DFT results

crystal  space group  system  theory  remark  result
monoclinic Hf4Se5S3  Pm  46% unlike-species pairs, Pm ordering  rVV10  -  formation energy -1.43 eV/atom
tetragonal Rh3V2  I4/mmm  -  MACE-MPA-0 (machine-learned potential)  without LO-TO splitting  highest zone-center phonon 245 cm-1